the gas-phase dissociative electron attachment e⁻ + C2F3I → CF2CI⁻ + F, parent molecule: trifluoroiodoethylene
functional: ωB97M-V//ωB97X-D3(BJ)
remark: not checked against measurements
thermochemical threshold energy at 0 K: 2.33 eV

dissociative electron attachment to gas-phase BOCl yielding BCl⁻ + O
functional: ωB97M-V//ωB97X-D3(BJ)
remark: not checked against measurements
thermochemical threshold energy at 0 K: 8.31 eV

e + RuCl₃Br → Br + RuCl₃+ + 2e (dissociative ionization, gas phase)
functional: B2GP-PLYP-D3(BJ)//ωB97X-D3(BJ)
remark: not checked against measurements; a ground state's spin is unsure
thermochemical threshold energy at 0 K: 11.53 eV

dissociative electron attachment to gas-phase AlFCl yielding F⁻ and AlCl
functional: ωB97M-V//ωB97X-D3(BJ)
remark: not checked against measurements
thermochemical threshold energy at 0 K: 1.09 eV